Simulation summary

r2SCAN gives Pb2RbAsBr2 (space group P-6m2) a mean electron mass of 0.18 m_e. PBE gives Pb6SeSTe4 (space group Cmmm) (remark: doubtful: the gap is so narrow that the bands may be inverted) a mean electron mass of 0.16 m_e. PBE predicts that SnGeSi6O16 (space group Fmmm) has a mean electron mass of 0.37 m_e. PBEsol gives Tl2RbCsBrCl5 (space group Imm2) a mean electron mass of 0.25 m_e. PBE gives YScInN3 (space group P3m1) a mean electron mass of 0.47 m_e. LDA predicts that Cd3SeS2 (space group Imm2) has a mean electron mass of 0.07 m_e. PBEsol gives NbTaAl2O8 (space group Cmmm) a mean electron mass of 0.85 m_e. mBJ gives Sc2MgS4 (space group Fd-3m) a mean electron mass of 0.73 m_e. WC predicts that a 2D form of MnCdBr3Cl has a mean electron mass of 1.02 m_e. LDA predicts that a sheet of α-Hg2MoO4 (space group C2/c) (1 layer) has a mean electron mass of 0.49 m_e. r2SCAN gives SnGeSeTe (space group Pmc21) a mean electron mass of 0.18 m_e. r2SCAN+D3(BJ) predicts that a 2D form of InSbSeTe2 (space group R3m) (layer count 1) has a mean electron mass of 0.30 m_e. PBE+D3(BJ) gives Sn2SSe3 (space group C2/m) (remark: doubtful) a mean electron mass of 0.29 m_e. PBE gives SnMg2SiN4 (space group I-4) a mean electron mass of 0.25 m_e. r2SCAN gives Sc5YN6 (space group C2/m) (remark: doubtful) a mean electron mass of 0.23 m_e. LDA predicts that a 2D form of 2H-PbI2 (space group P-3m1) (2-layer) has a mean electron mass of 0.24 m_e. PBE predicts that HgZn3Cd4Se8 (space group Cm) has a mean electron mass of 0.05 m_e. PBEsol gives Mn2BiSbSe4I2 (space group Cm) a mean electron mass of 0.95 m_e. PBEsol gives CdZn5S2Se4 (space group R3) a mean electron mass of 0.11 m_e. GLLB-SC predicts that SiGeC14 (space group Imm2) has a mean electron mass of 0.61 m_e. PBE predicts that BVS4 (space group I-4) has a mean electron mass of 0.78 m_e. GLLB-SC gives SnGeS2Se2 (space group C2) a mean electron mass of 0.32 m_e. rev-vdW-DF2 predicts that Hf2ZrS4Se2 (space group C2/m) (remark: doubtful) has a mean electron mass of 0.52 m_e. PBEsol gives Sn3Si5 (space group P-43m) a mean electron mass of 0.17 m_e.